Simulation summary

Q: What does transition-state theory on optB88-vdW//r²SCAN+rVV10 give for the reaction OH* + tBuCOOH → O2CtBu* + H2O (tBuCOOH = pivalic acid) on amorphous HfO2 surface with an OH density of 6.7 nm⁻² (at a gas pressure of 10 Pa, in a 1.19 nm² simulation cell) (remark: r2SCAN+rVV10 missed its lab check on sticking probabilities; an upper limit; no saddle was found; one patch of a glass that a learned potential made; other bonds change too; with estimated vibrations)?
A: The log10 of the net rate per site in s⁻¹ at 150 °C, ignoring competing reactions is 4.4, the log10 of the net rate per site in s⁻¹ at 250 °C, ignoring competing reactions is 4.4, the log10 of the net rate per site in s⁻¹ at 350 °C, ignoring competing reactions is 4.3 and the log10 of the net rate per site in s⁻¹ at 450 °C, ignoring competing reactions is 4.3.

Q: What does transition-state theory on r²SCAN+rVV10 give for the reaction [C2H3O2]* + AlMe2(OiPr) → Me* + [C2H3O2]AlMe(OiPr) (AlMe2(OiPr) = isopropoxodimethylaluminium) at a full inhibitor layer of acetic acid (bound by AcOH + OH* → C2H3O2* + H2O; 3.4 per nm²), less one molecule per cell, on amorphous SiO2 surface with an OH density of 4.1 nm⁻² (at a gas pressure of 10 Pa, in a 1.45 nm² simulation cell) (remark: not checked against measurements; a higher saddle may lie on the way; an unconfirmed saddle; one patch of a glass that a learned potential made; the slab has a lower form; with estimated vibrations)?
A: The log10 of the net rate per site in s⁻¹ at 150 °C, ignoring competing reactions is -5.2, the log10 of the net rate per site in s⁻¹ at 250 °C, ignoring competing reactions is -4.1 and the log10 of the net rate per site in s⁻¹ at 350 °C, ignoring competing reactions is -3.9.

Q: What does transition-state theory on optB88-vdW//r²SCAN+rVV10 give for the reaction BuSH → SH* + C4H9* (BuSH = butanethiol) on clean Cu(100) (at a gas pressure of 10 Pa, in a 1.01 nm² simulation cell) (remark: r2SCAN+rVV10 missed its lab check on sticking probabilities; the product can fall back, so it assumes a further step that takes 1 s; with estimated vibrations)?
A: The log10 of the net rate per site in s⁻¹ at 150 °C, ignoring competing reactions is 0.6, the log10 of the net rate per site in s⁻¹ at 250 °C, ignoring competing reactions is -1.9, the log10 of the net rate per site in s⁻¹ at 350 °C, ignoring competing reactions is -3.7 and the log10 of the net rate per site in s⁻¹ at 450 °C, ignoring competing reactions is -5.0.

Task: estimate the transition-state theory on r²SCAN+rVV10 result for the reaction O-H* + Ru(chd)(CO)3 → O-Ru(CO)3(chd·H)* (Ru(chd)(CO)3 = tricarbonyl(1,3-cyclohexadiene)ruthenium) on amorphous MoO3 with 4.1 OH/nm² (model of the native oxide on Mo) (at a gas pressure of 10 Pa, in a 1.46 nm² simulation cell) (remark: this method missed its lab check on sticking probabilities; an electron probably moves on adsorption; one patch of a glass that a learned potential made; the product can fall back, so it assumes a further step that takes 1 s; with estimated vibrations).
Answer: log10 of the net rate per site in s⁻¹ at 150 °C, ignoring competing reactions -1.4, log10 of the net rate per site in s⁻¹ at 250 °C, ignoring competing reactions -3.9, log10 of the net rate per site in s⁻¹ at 350 °C, ignoring competing reactions -5.6 and log10 of the net rate per site in s⁻¹ at 450 °C, ignoring competing reactions -6.8

Task: estimate the transition-state theory on rev-vdW-DF2//r²SCAN+rVV10 result for the reaction [C2F3O2]* + MoCl5 → Cl* + [C2F3O2]MoCl4* at a full inhibitor layer of CF3COOH (bound by CF3COOH → C2O2F3* + ½ H2; 5.6 per nm²), less one molecule per cell, on clean TiN(100) surface (at a gas pressure of 10 Pa, in a 1.78 nm² simulation cell) (remark: not checked against measurements; from a constrained structure, not a true saddle; the final products' energy is unknown; with estimated vibrations).
Answer: log10 of the net rate per site in s⁻¹ at 250 °C, ignoring competing reactions -21.6, log10 of the net rate per site in s⁻¹ at 400 °C, ignoring competing reactions -17.3 and log10 of the net rate per site in s⁻¹ at 550 °C, ignoring competing reactions -14.5

Q: What does transition-state theory on HSE06-D3(BJ)//r²SCAN+rVV10 give for the reaction [C6H6N]* + MoCp2H2 → H* + [C6H6N]MoH(C5H5)2 (MoCp2H2 = bis(cyclopentadienyl)dihydridomolybdenum) at a full inhibitor layer of aniline (bound by aniline + OH* → C6H6N* + H2O; 4.5 per nm²), less one molecule per cell, on amorphous Al2O3 surface with an OH density of 7.2 nm⁻² (at a gas pressure of 10 Pa, in a 1.11 nm² simulation cell) (remark: not checked against measurements; from a constrained structure, not a true saddle; one patch of a glass that a learned potential made; the slab has a lower form; with estimated vibrations)?
A: The log10 of the net rate per site in s⁻¹ at 150 °C, ignoring competing reactions is -30.0, the log10 of the net rate per site in s⁻¹ at 250 °C, ignoring competing reactions is -24.4 and the log10 of the net rate per site in s⁻¹ at 350 °C, ignoring competing reactions is -20.6.

Task: estimate the transition-state theory on rev-vdW-DF2//r²SCAN+rVV10 result for the reaction Cl* + SiH3Me → H* + SiH2MeCl (SiH3Me = methylsilane) on Cl-covered Si0.5Ge0.5(100)-(2×1) in which both atoms of every dimer carry one Cl each (at a gas pressure of 10 Pa, in a 1.22 nm² simulation cell) (remark: this method missed its lab check on sticking probabilities; one random arrangement of the alloy).
Answer: log10 of the net rate per site in s⁻¹ at 150 °C, ignoring competing reactions -11.1, log10 of the net rate per site in s⁻¹ at 250 °C, ignoring competing reactions -8.8, log10 of the net rate per site in s⁻¹ at 350 °C, ignoring competing reactions -7.2 and log10 of the net rate per site in s⁻¹ at 450 °C, ignoring competing reactions -6.1

Q: What does transition-state theory on r²SCAN+rVV10 give for the reaction Hf(NEtMe)4 → Hf(NEtMe)3* + NEtMe* (Hf(NEtMe)4 = tetrakis(ethylmethylamido)hafnium) at a full inhibitor layer of (dimethylamino)trimethylsilane (bound by SiMe3(NMe2) → SiC5H14N* + ½ H2; 1.9 per nm²) on clean Ru(0001) (at a gas pressure of 10 Pa, in a 1.57 nm² simulation cell) (remark: not checked against measurements; from a constrained structure, not a true saddle; the inhibitors move aside, over an unknown barrier; the product can fall back, so it assumes a further step that takes 1 s; with estimated vibrations)?
A: The log10 of the net rate per site in s⁻¹ at 150 °C, ignoring competing reactions is -29.7, the log10 of the net rate per site in s⁻¹ at 250 °C, ignoring competing reactions is -27.9 and the log10 of the net rate per site in s⁻¹ at 350 °C, ignoring competing reactions is -26.7.